First-principles data

Q: What does rev-vdW-DF2 give for the band of the Si-O stretch of OH bonded to Si (mixed with the bend of OH bonded to Si; motion of the slab's own bonds; the higher in wavenumber of 2 such; one mode per cell) at the reacting site before the step O-H* + SiMe3(OEt) → O-SiMe2(OEt)* + CH4 on a-SiO₂ with 4.1 surface OH sites per nm² (1.5 nm² cell) (remark: not checked against measurements; one small patch, and a learned potential made the glass)?
A: The absolute IR intensity A per cell (E-field perpendicular to the surface) is 0.0 km/mol.

Q: What does RPBE//rev-vdW-DF2 give for the reaction MoOCl4* → MoOCl3* + Cl* on Mo(321) precovered with 7.2 Cl per nm² (1.11 nm² cell) (remark: the saddle has no imaginary mode on a rigid slab; the layer rearranges into a higher form than its reference, and a lower one may exist)?
A: The transition-state energy relative to that on the clean surface, both referenced to the gas phase is 5.30 eV.

Task: estimate the DFT-HSE06 result for W on Hf's site next to a vacancy of O in monoclinic HfO2 [P21/c] (on the O site with 4 Hf neighbours at a mean 2.20 Å, net spin 2 μB at charge +2 and 1 μB at charge +1, in a metastable form at charge +2).
Answer: trap level E_t − E_v (+1/+2) 3.08 eV and trap depth E_c − E_t (+1/+2) 2.64 eV

Q: What does optB88-vdW//rev-vdW-DF2 give for an adlayer of SiCl on Rh(100) (1.16 nm² cell) (remark: a forced packing, past saturation)?
A: The adlayer formation energy per adsorbate at 12.0 nm⁻², from SiH₄(g), HCl(g) and H₂(g) is -2.25 eV and the adlayer formation energy per adsorbate at 13.8 nm⁻², from SiH₄(g), HCl(g) and H₂(g) is -1.51 eV.

Q: What does transition-state theory on RPBE with PBEsol's prefactor give for an Os adatom on Ru(101̄0) (remark: the same calculation in r2SCAN+rVV10 missed its lab check on barriers; functionals disagree on its spin; the slab's magnetism may be an artefact)?
A: The rate constant k_hop(25 °C) per path, second easiest direction is 4.4e-07 s⁻¹, the rate constant k_hop(100 °C) per path, second easiest direction is 0.0023 s⁻¹, the rate constant k_hop(250 °C) per path, second easiest direction is 41 s⁻¹ and the rate constant k_hop(400 °C) per path, second easiest direction is 9200 s⁻¹.

Task: estimate the transition-state theory on HSE06-D3(BJ)//r2SCAN+rVV10 result for the reaction (O)2AlEt* + H2O → (O)2Al(OH)* + C2H6 (co-reactant's ligand exchange; following O-H* + AlEt3 → O-AlEt2* + C2H6 and then O-H* + O-AlEt2* → (O)2AlEt* + C2H6; the grafted Al is bonded to two O and one OH of the surface) on hydroxylated (0001) surface of α-Al₂O₃ with a bridging OH density of 15.3 nm⁻² (1.37 nm² cell) (remark: r2SCAN+rVV10 missed its lab check on barriers).
Answer: log10 of the rate in s⁻¹ per unoccupied site for gas-phase reactant at 1 Torr crossing the barrier at 100 °C -3.0, log10 of the rate in s⁻¹ per unoccupied site for gas-phase reactant at 1 Torr crossing the barrier at 200 °C -1.8, log10 of the rate in s⁻¹ per unoccupied site for gas-phase reactant at 1 Torr crossing the barrier at 300 °C -1.0, log10 of the rate in s⁻¹ per unoccupied site for gas-phase reactant at 1 Torr crossing the barrier at 400 °C -0.4, log10 k (s⁻¹) for barrier crossing from the adsorbed state, 100 °C -0.3 and log10 k (s⁻¹) for barrier crossing from the adsorbed state, 200 °C 2.5

Q: What does DFT-HSE06 give for Pt at the Zr position in monoclinic O₂Zr (charge -1, spin 1/2, about C1 symmetry, nucleus: O with 1 Pt at 2.15 Å and 3 Zr at 2.16 to 2.39 Å, 2.15 Å from the atom with the most spin) (remark: this charge is never the stable one)?
A: The integrated p spin density inside the atomic PAW sphere is 0.007 electrons.

Task: estimate the RPBE//rev-vdW-DF2 result for the elementary step AlHCl₂* → AlCl₂* + H* at the Al/Ru-terminated (110) surface of RuAl (remark: this method puts whole depositions too far uphill).
Answer: reaction energy with each species adsorbed separately 0.07 eV

Task: estimate the DD-PBE0 on HSE06 geometries result for a defect pair of B at the C position and N at the C position in zincblende CSi (3C polytype, charge +1, spin 1/2, about Cs symmetry, nucleus: N with 4 Si at 1.88 to 1.92 Å, part of the defect, 3.11 Å from the atom with the most spin).
Answer: isotropic hyperfine parameter A_iso of ¹⁴N -0.51 MHz, ¹⁴N dipolar HFCC A_dip (A∥ = A_iso + 2A_dip) 0.05 MHz, ¹⁴N nuclear quadrupole coupling constant -0.35 MHz and Voronoi atomic spin population ρ -0.001 electrons

Q: What does ωB97M-V//r2SCAN+rVV10 give for the reaction Zr* + 4 F* + HCl(g) → Zr vacancy + ZrF3Cl(g) + HF(g) at a top Zr atom (originally bonded to 6 F; already out on the surface, 6.4 Å from its lattice site) on m-ZrO₂(1̄11) fluorinated to 18.0 F per nm² (in a rebuilt form of the surface, 1.33 nm² cell) (remark: r2SCAN+rVV10 missed its lab check on which materials etch; the surface has many rebuilt forms, and lower ones may exist; the surface is metastable, as it has a lower form)?
A: The ΔE_rxn per atom removed (overall reaction) is 2.75 eV.

Task: estimate the DFT-PBEsol result for the band of the O-H stretch of OH bonded to Ga and Mo (one mode per cell) at the reacting site before the step O-H* + O-MoO2Cl* → (O)2MoO2* + HCl (earlier: MoO2Cl2 binds at O-H and loses Cl as HCl) on amorphous InGaZnO4 with 6.9 OH per nm² (1.2 nm² cell) (remark: one small patch, and a learned potential made the glass).
Answer: average interatomic distance in the bonds that stretch 0.972 angstrom

Q: What does optB86b-vdW on r2SCAN geometries give for Mn at the C position in CNTi₂ [I4₁/amd] (an ordered alloy) (remark: not checked against measurements)?
A: The dissolution energy of Mn with bulk Mn and diamond as reference states is 5.57 eV.

Task: estimate the DFT-PBEsol result for polar orthorhombic (Pca21) HfO2 with Pr on 18.8% of the cation sites and compensating vacancies on 4.69% of the O sites (stress-free, one quasi-random Hf26Pr6O61 cell) (remark: not checked against measurements; the polar phase is strongly distorted; 4f levels left out).
Answer: calculated band gap (counting any defect levels) 3.57 eV

Task: estimate the PBEsol on r2SCAN geometries result for dissolved Os in Ir [Fm-3m] (remark: the same calculation in r2SCAN missed its lab check on differences between solutes).
Answer: Q_vac (equilibrium, from the most stable site) 5.20 eV

Task: estimate the r2SCAN+rVV10 result for initially bare Al(100), after adsorbing 6.3 N per nm² (1.27 nm² cell) (remark: a rebuilt layer, which a real surface needn't reach).
Answer: broken back-bond count per simulation cell 35